DFT results

Formula & System & Theory & Remark & Base-10 logarithm of the uptake rate on Mo(110) relative to SiO$_2$ at 250 °C \\
\hline
bare Mo(110) versus amorphous SiO2 with 4.1 OH per nm² & initial uptake of MoCl5 after the inhibitor acetylacetone (enol) (100 Pa; a full layer wherever it stays), precursor at 10 Pa & transition-state theory on r2SCAN+rVV10 (no better than guessing on published processes) & this method missed its lab check on sticking probabilities; first steps on ideal surfaces, not a film's selectivity; one patch of a glass that a learned potential made; the slab has a lower form; this approach missed its lab check on selectivity; uptake on Mo(110) is rough; uptake on SiO2 may be too low & 1.0 \\